Relaxed structures from a DFT study of these cases:
- Mo(CO)6 adsorbed on a full inhibitor layer of hexanethiol (bound by HexSH → C6H13S* + ½ H2; 5.6 per nm²) on bare TiN(100)
- the reaction [C6H13S]* + Mo(CO)6 → [C6H13S]Mo(CO)5* + CO at a full inhibitor layer of hexanethiol (bound by HexSH → C6H13S* + ½ H2; 5.6 per nm²) on bare TiN(100)
- the reaction Mo(CO)6 → Mo(CO)5* + CO* at a full inhibitor layer of hexanethiol (bound by HexSH → C6H13S* + ½ H2; 5.6 per nm²) on bare TiN(100)
- Mo(CO)6 adsorbed on a full inhibitor layer of hexanethiol (bound by HexSH → C6H13S* + ½ H2; 5.6 per nm²), less one molecule per cell, on bare TiN(100)
- the reaction [C6H13S]* + Mo(CO)6 → [C6H13S]Mo(CO)5* + CO at a full inhibitor layer of hexanethiol (bound by HexSH → C6H13S* + ½ H2; 5.6 per nm²), less one molecule per cell, on bare TiN(100)
- the reaction Mo(CO)6 → Mo(CO)5* + CO* at a full inhibitor layer of hexanethiol (bound by HexSH → C6H13S* + ½ H2; 5.6 per nm²), less one molecule per cell, on bare TiN(100)

They can include metastable forms and reference structures, such as a clean host or a free molecule. Learned potentials proposed many of the starting structures, and made any amorphous part.

A slab (C59H117MoN80O5S9Ti80), relaxed in r2SCAN+rVV10 with the first 80 atoms held:
351
Lattice="13.3585 0 0 0 13.3585 0 0 0 35" pbc="T T F"
N 0 0 6
N 6.679 0 6
Ti 4.676 0.668 6
Ti 11.355 0.668 6
N 2.672 1.336 6
N 9.351 1.336 6
Ti 0.668 2.004 6
Ti 7.347 2.004 6
N 5.343 2.672 6
N 12.023 2.672 6
Ti 3.34 3.34 6
Ti 10.019 3.34 6
N 1.336 4.008 6
N 8.015 4.008 6
Ti 6.011 4.676 6
Ti 12.691 4.676 6
N 4.008 5.343 6
N 10.687 5.343 6
Ti 2.004 6.011 6
Ti 8.683 6.011 6
N 0 6.679 6
N 6.679 6.679 6
Ti 4.676 7.347 6
Ti 11.355 7.347 6
N 2.672 8.015 6
N 9.351 8.015 6
Ti 0.668 8.683 6
Ti 7.347 8.683 6
N 5.343 9.351 6
N 12.023 9.351 6
Ti 3.34 10.019 6
Ti 10.019 10.019 6
N 1.336 10.687 6
N 8.015 10.687 6
Ti 6.011 11.355 6
Ti 12.691 11.355 6
N 4.008 12.023 6
N 10.687 12.023 6
Ti 2.004 12.691 6
Ti 8.683 12.691 6
Ti 0 0 8.112
Ti 6.679 0 8.112
N 4.676 0.668 8.112
N 11.355 0.668 8.112
Ti 2.672 1.336 8.112
Ti 9.351 1.336 8.112
N 0.668 2.004 8.112
N 7.347 2.004 8.112
Ti 5.343 2.672 8.112
Ti 12.023 2.672 8.112
N 3.34 3.34 8.112
N 10.019 3.34 8.112
Ti 1.336 4.008 8.112
Ti 8.015 4.008 8.112
N 6.011 4.676 8.112
N 12.691 4.676 8.112
Ti 4.008 5.343 8.112
Ti 10.687 5.343 8.112
N 2.004 6.011 8.112
N 8.683 6.011 8.112
Ti 0 6.679 8.112
Ti 6.679 6.679 8.112
N 4.676 7.347 8.112
N 11.355 7.347 8.112
Ti 2.672 8.015 8.112
Ti 9.351 8.015 8.112
N 0.668 8.683 8.112
N 7.347 8.683 8.112
Ti 5.343 9.351 8.112
Ti 12.023 9.351 8.112
N 3.34 10.019 8.112
N 10.019 10.019 8.112
Ti 1.336 10.687 8.112
Ti 8.015 10.687 8.112
N 6.011 11.355 8.112
N 12.691 11.355 8.112
Ti 4.008 12.023 8.112
Ti 10.687 12.023 8.112
N 2.004 12.691 8.112
N 8.683 12.691 8.112
Ti 4.694 0.689 10.227
Ti 11.342 0.662 10.225
Ti 0.681 2.016 10.216
Ti 7.336 1.987 10.233
Ti 3.341 3.324 10.238
Ti 10.029 3.337 10.22
Ti 6.023 4.653 10.224
Ti 12.682 4.674 10.244
Ti 2.008 6.026 10.22
Ti 8.676 6.001 10.239
Ti 4.658 7.346 10.24
Ti 11.361 7.354 10.226
Ti 0.672 8.66 10.242
Ti 7.356 8.677 10.249
N 5.344 9.348 10.241
Ti 3.337 10.018 10.212
Ti 9.999 10.003 10.24
N 1.331 10.687 10.235
Ti 6.002 11.364 10.218
Ti 12.681 11.367 10.206
Ti 2.001 12.711 10.215
Ti 8.701 12.69 10.228
N 13.353 0.012 10.254
N 2.682 1.334 10.272
N 9.347 1.337 10.264
N 5.344 2.674 10.259
N 12.029 2.664 10.275
N 1.338 4.018 10.27
N 8.02 3.992 10.275
N 4.013 5.336 10.251
N 10.684 5.348 10.264
N 0.002 6.67 10.275
N 6.673 6.674 10.253
N 2.67 8.021 10.259
N 9.348 8.001 10.28
N 12.02 9.357 10.268
N 8.005 10.687 10.273
N 4.001 12.033 10.255
N 10.685 12.008 10.265
N 6.686 13.347 10.27
N 0.733 2.042 12.24
N 2.063 6.044 12.244
Ti 5.326 9.35 12.233
Ti 1.337 10.691 12.222
N 12.744 11.395 12.23
N 11.302 0.633 12.29
N 4.737 0.696 12.267
N 7.315 1.964 12.289
N 3.316 3.33 12.348
N 10.066 3.365 12.25
Ti 8.027 3.961 12.344
N 12.62 4.639 12.29
N 6.031 4.674 12.286
Ti 4.017 5.333 12.262
N 8.626 5.964 12.294
Ti 6.675 6.68 12.306
N 11.412 7.383 12.254
N 9.942 9.978 12.293
N 3.343 10.052 12.308
N 5.929 11.327 12.265
N 1.93 12.672 12.258
N 8.748 12.716 12.259
Ti -0.001 0.024 12.369
Ti 2.697 1.31 12.37
Ti 9.362 1.338 12.415
Ti 12.036 2.645 12.368
Ti 1.337 4.022 12.384
Ti 10.682 5.362 12.388
Ti 0.02 6.652 12.379
N 4.67 7.348 12.355
Ti 2.668 8.038 12.427
Ti 9.347 7.979 12.376
N 0.659 8.69 12.382
N 7.338 8.684 12.422
Ti 12.022 9.365 12.368
Ti 8 10.684 12.381
Ti 3.992 12.026 12.36
Ti 10.708 11.994 12.368
Ti 6.694 13.333 12.369
Ti 5.346 2.684 12.496
S 13.118 1.314 14.511
S 0.909 5.357 14.478
S 10.411 6.682 14.531
S 11.639 10.756 14.478
S 7.599 12.07 14.485
S 3.609 13.263 14.489
S 9.247 2.54 14.585
O 6.397 6.617 14.572
S 5.456 3.486 14.761
S 2.714 8.564 14.934
H 0.329 8.749 14.857
H 12.18 4.33 15.147
H 5.425 11.227 15.141
H 9.478 9.94 15.177
H 1.456 12.386 15.175
C 5.47 6.706 15.28
H 11.071 0.395 15.391
H 8.475 5.594 15.524
C 6.397 11.338 15.636
C 2.441 12.484 15.649
H 7.336 1.536 15.65
C 13.113 4.587 15.66
C 1.031 8.543 15.665
C 10.445 10.084 15.671
C 12.076 0.553 15.793
H 3.525 2.6 15.866
C 9.477 5.864 15.869
H 6.784 10.35 15.867
H 2.815 11.477 15.855
C 8.367 1.723 15.959
H 0.229 3.65 15.954
H 0.855 7.521 15.988
H 10.811 9.098 15.963
H 12.5 12.926 16.001
H 8.84 0.749 16.117
H 4.914 1.552 16.091
C 4.594 2.594 16.097
H 10.003 4.927 16.072
H 0.375 10.443 16.438
H 12.097 6.209 16.644
H 9.853 11.945 16.559
H 5.836 13.147 16.639
H 1.889 0.924 16.678
Mo 4.17 7.306 16.689
H 11.52 2.344 16.822
C 2.883 5.678 16.807
C 0.833 9.525 16.817
C 12.869 5.473 16.877
H 8.794 7.609 16.92
C 10.32 11.005 16.874
C 6.28 12.181 16.901
C 2.367 13.326 16.92
C 12.049 1.413 17.047
H 7.87 3.504 17.035
C 5.785 8.412 17.029
O 2.353 4.713 17.12
H 0.408 6.048 17.093
C 9.431 6.743 17.11
H 3.387 0.205 17.239
C 8.415 2.572 17.22
H 1.8 9.819 17.23
H 11.322 11.257 17.234
H 13.074 1.696 17.311
H 4.718 4.336 17.301
H 10.431 7.142 17.312
H 7.287 12.396 17.275
H 9.45 2.863 17.431
C 4.865 3.269 17.43
O 6.847 8.705 17.378
H 12.354 8.637 17.529
H 8.518 10.124 17.628
H 5.915 3.159 17.691
H 4.46 11.285 17.658
H 0.622 12.391 17.784
C 13.336 8.921 17.929
H 10.392 0.389 17.968
H 11.546 4.218 18.042
C 9.516 10.366 17.996
C 5.472 11.521 18.015
C 12.527 4.694 18.141
C 5.147 6.409 18.135
C 1.643 12.655 18.08
C 11.403 0.71 18.237
H 6.846 1.446 18.185
H 2.971 2.563 18.174
H 7.97 5.544 18.151
H 13.251 3.88 18.266
C 8.947 5.994 18.348
H 0.444 7.984 18.253
C 3.295 8.262 18.294
H 9.977 9.409 18.266
H 5.935 10.572 18.28
H 2.143 11.708 18.316
C 7.832 1.853 18.435
H 11.959 13.15 18.457
C 3.976 2.753 18.56
H 9.628 5.159 18.553
H 8.454 0.982 18.676
H 4.353 1.785 18.906
H 12.621 10.731 18.864
O 5.761 6.038 19.039
H 8.861 12.157 18.996
H 1.084 1.102 19.11
C 13.16 9.819 19.145
H 4.877 13.304 19.072
C 9.391 11.227 19.243
C 1.609 0.164 19.332
H 10.753 2.472 19.278
H 11.847 6.407 19.255
O 3.024 8.745 19.297
C 5.399 12.363 19.279
H 7.126 3.638 19.41
H 3.478 4.665 19.403
C 12.549 5.575 19.382
H 8.111 7.671 19.399
C 11.347 1.577 19.488
H 0.186 6.031 19.477
H 0.787 10.145 19.493
H 2.631 0.452 19.601
C 8.857 6.889 19.576
H 10.386 11.532 19.585
H 6.416 12.644 19.581
H 12.355 1.939 19.725
C 7.712 2.747 19.664
C 3.869 3.702 19.747
H 9.814 7.411 19.711
H 8.704 3.122 19.946
H 11.447 8.797 19.942
H 7.681 10.179 20.015
H 3.705 11.345 20.121
H 4.863 3.913 20.153
H 13.306 12.513 20.237
C 12.433 9.126 20.289
H 1.996 2.901 20.422
C 8.662 10.515 20.376
C 4.71 11.648 20.433
H 9.769 0.485 20.451
C 0.949 12.844 20.525
H 6.082 1.676 20.56
H 11.246 4.338 20.551
H 12.979 8.216 20.552
H 9.212 9.605 20.634
C 10.763 0.867 20.703
C 12.218 4.828 20.666
H 7.588 5.59 20.72
H 5.248 10.717 20.652
H 12.946 4.02 20.812
H 1.504 11.932 20.771
C 7.069 2.05 20.857
C 2.962 3.186 20.854
C 8.517 6.148 20.862
H 11.371 13.344 20.935
H 7.659 1.164 21.119
H 9.293 5.401 21.068
H 3.387 2.267 21.275
H 11.719 10.908 21.309
H 7.915 12.277 21.397
H 4.082 0.071 21.493
H 0.341 1.306 21.536
C 12.272 9.992 21.531
H 2.288 5.118 21.559
C 8.487 11.373 21.62
H 10.037 2.627 21.742
C 4.625 12.501 21.69
C 0.857 0.369 21.76
H 11.468 6.532 21.775
C 10.664 1.754 21.936
H 6.306 3.819 21.858
C 12.193 5.724 21.896
H 7.571 7.806 21.886
H 13.244 10.284 21.935
C 2.743 4.208 21.96
H 9.454 11.687 22.021
H 5.62 12.776 22.048
H 1.847 0.625 22.141
C 6.926 2.946 22.08
H 13.171 6.18 22.072
C 8.372 7.081 22.056
H 11.646 2.119 22.246
H 9.292 7.645 22.233
H 11.729 9.461 22.317
H 7.897 3.315 22.418
H 3.689 4.492 22.428
H 7.958 10.832 22.408
H 4.11 11.981 22.5
H 0.308 13.23 22.563
H 2.085 3.823 22.742
H 10.227 1.214 22.78
H 11.921 5.163 22.793
H 6.463 2.411 22.912
H 8.138 6.532 22.97
